Calculated properties

According to DFT (PBEsol), LaLi2GaO4 (C2/m) (at 10 GPa) has a unit-cell edge length a of 11.21 Å, a b-axis lattice constant of 3.140 Å, a c of 5.662 Å, a density of 5.301 g/cm3, an avg. NN distance r_NN of 1.931 Å and a mean Ga-site bond distance (CN = 6) of 2.037 Å.

According to PBE+U, Ca₂CoLuO₅ (Ima2) has a unit-cell edge length a of 15.07 Å, a b-axis lattice constant of 5.718 Å and a c of 5.822 Å.

According to DFT (PBEsol), AlAs₂B₂P (P3m1) has an average volume per atom of 15.8 Å3/atom.

According to PET-OMAD-S (machine-learned potential), Al₂As₃Ga (I4̄m2) has an average volume per atom of 22.9 Å3/atom.

At the PBE+U level, Co₂O₈P₂Pd (P2₁/c) shows a formation energy of -1.97 eV atom⁻¹.

According to DFT (PBEsol), Ga₂InO₆Sc (P3̄m1) (biaxial ε_∥ = -2%, (101̄0) plane) has an average volume per atom of 11.1 Å3/atom.

At the CHGNet 0.3.0 (machine-learned potential) level, HfNbO₄ (R3̄m) (uniaxially strained by +2.4% along [0001]) shows an average volume per atom of 10.9 Å3/atom.

According to DFT (PBEsol), BiFeV (F4̄3m) has an electron band mass of 0.58 m_e.

According to r2SCAN meta-GGA, L12 Pt3Sn (Pm-3m) has a unit-cell edge length a of 4.029 Å, a density of 17.87 g/cm3 and an avg. NN distance r_NN of 2.849 Å. In the lab, Pt3Sn (Pm-3m) shows a = 3.998 Å (Cu3Au type (L1_2), from Sn-rich two-phase alloys, X-ray diffraction).

At the DFT (PBEsol) level, CoFeNiPt (Pmm2) (uniaxially strained by -0.8% along [010]) shows a D(E) averaged from about 0.2 eV below to about 0.2 eV above E_F of 1.024 states/eV per atom, an avg. Fermi velocity v_F of 2.780 10⁵ m/s, a spin polarization near the Fermi level of -59.79 %, a largest on-site spin moment of 2.746 μ_B, an E(ε) − E(0) of 0.306 meV atom⁻¹ and a uniaxial stress (+ tensile, − compressive) of -0.903 GPa.

At the PBE+D3 level, HgS₂Zn (P3m1) (uniaxially strained by +3% along [112̄0]) shows a computed VBM–CBM gap of 0.41 eV.

At the DFT-LDA level, Al₂Zr (Fd3̄m) shows an average volume per atom of 16.9 Å3/atom.